DFT results

When Fm-3m RbCl(110) on F-43m BeSe(110), fit 2 is calculated with r2SCAN+rVV10 with HSE06 band edges, the valence offset (film less substrate) is -0.979 eV and the conduction offset (film less substrate) is 1.98 eV.